DFT results

- quartz (SiO2) [P3221], complex of a tin atom occupying a silicon lattice site and a sulfur atom occupying an oxygen lattice site (Sn_{Si}–S_{O}), net magnetization 0 μB (q = 0), 1 μB (q = -1): HISS (remark: one vibration describes it poorly; such barriers missed their lab check, and real ones can be far lower) classical capture barrier from the configuration-coordinate curves (electron capture at charge 0) 0.00 eV, Marcus capture barrier (electron capture at charge 0) 0.00 eV
- hydroxylated m-HfO2(-111) slab with 2.3 singly coordinated and 2.3 bridge-bonded OH groups per nm² of surface, C atom (bonded to 3 H and N; one of 8 alike) of intact adsorbed Hf(NMe2)4, adsorbed at an areal density of 0.76/nm²: PBEsol ΔSCF on r2SCAN+rVV10 geometries (remark: not checked against measurements; at best metastable, as a reacted form is lower) core-level C 1s binding-energy shift (relative to C bonded to 3 H and N in gaseous Hf(NMe2)4, a mean over 8 such atoms) -0.70 eV